When TiCr3O6 [R3] is calculated with r²SCAN (remark: doubtful), the enthalpy of formation is -2.57 eV/atom.
We ran AM05 on AgCuAl2 [P-6m2] and found that its enthalpy of formation is -0.09 eV/atom.
We ran WC on Cu2NiAl [F-43m] and found that its enthalpy of formation is -0.28 eV/atom.
When Ag3Pd3GaSb [R3m] is calculated with GGA-PBEsol, the enthalpy of formation is -0.13 eV/atom.
When ordered GaSe0.25S0.75 [P3m1] is calculated with PET-OMat-S+D3(BJ) (machine-learned potential), the enthalpy of formation is -0.67 eV/atom.
When TiPtSi [Pnma] is calculated with WC, the enthalpy of formation is -1.06 eV/atom.
We ran r2SCAN+rVV10 on KMgSb [P63mc] (remark: doubtful: it includes the strain energy of another functional's geometry) and found that its enthalpy of formation is -0.52 eV/atom.
When Sn2SbI [P3m1] is calculated with SCAN, the enthalpy of formation is -0.11 eV/atom.
When TaVCN [R3m] is calculated with SevenNet-0 (machine-learned potential), the enthalpy of formation is -0.80 eV/atom.
We ran SevenNet-l3i5+D3(BJ) (machine-learned potential) on TiYLu2O6 [R32] and found that its enthalpy of formation is -3.27 eV/atom.
When NbAs2 [I4/mmm] is calculated with LDA, the enthalpy of formation is -0.46 eV/atom.
We ran GGA-PBE on α-Sr2CrO4 [I4/mmm] and found that its enthalpy of formation is -2.54 eV/atom.